- Si5GeN8 (Pm), -2.4% uniaxial strain along [010]: GGA-PBEsol ΔE vs. the undeformed cell 9.624 meV per atom, axial stress under uniaxial loading (tensile positive) -11.95 GPa
- ordered In0.25Ga0.75Sb (No. 6), -4.5% strain applied along the [001] axis: GGA-PBE ΔE vs. the undeformed cell 13.43 meV per atom, axial stress under uniaxial loading (tensile positive) -3.011 GPa
- GaS, sheet, +1.6% uniaxial strain in its plane, at right angles to a shortest lattice vector, other dimensions held: revPBE+D3(BJ) ΔE vs. the undeformed cell 1.774 meV per atom, σ2D (uniaxial, tensile positive) 1.325 N/m
- WNb3O8 (No. 65), +1.5% (100) biaxial strain, out-of-plane dimension fixed: r²SCAN (remark: doubtful) ΔE vs. the undeformed cell 9.568 meV per atom